First-principles data

## CoRh₂IrO₈ (P2/m)
r²SCAN+U results
magnitude of the Rh spin magnetic moment with spin-orbit coupling: 0.20 μ_B
magnitude of the Ir spin magnetic moment with spin-orbit coupling: 0.09 μ_B
total spin magnetic moment with spin-orbit coupling: 0.72 μB per formula unit

## PuMnRuSi2 (I-4m2)
r2SCAN results
average partial charge on plutonium by Bader partitioning: 1.38 e
average partial charge on manganese by Bader partitioning: 0.44 e
average partial charge on ruthenium by Bader partitioning: -0.97 e
average partial charge on silicon by Bader partitioning: -0.43 e

## Tl₂Cu₂ThSe₄ (C2/m)
r²SCAN+rVV10 results
m_e* (DOS): 1.5 mₑ
effective DOS N_c (T = 300 K): 4.8e+19 per cm³
energy offset of the second conduction band from the first: 0.53 eV
hole mass: 1.6 mₑ
density of states effective mass of holes: 2.4 mₑ
N_v at 300 K: 9.3e+19 per cm³

## MgCo3MnO8 (C2)
r²SCAN+U results
m_e* (DOS): 2.1 mₑ
effective DOS N_c (T = 300 K): 7.6e+19 per cm³
energy of the next same-spin conduction band above the lowest conduction band: 0.14 eV
hole mass: 4.3 mₑ
density of states effective mass of holes: 4.1 mₑ
N_v at 300 K: 2.1e+20 per cm³